ordered Ga0.25Al0.75P (space group P-43m, No. 215), potassium incorporated on the gallium sublattice (KGa), an ordered alloy; HSE06 hybrid DFT; K–P nearest-neighbour bond length for charge -2: 2.81 Å; Δr(K) from the lattice site, q = -2: 0.34 Å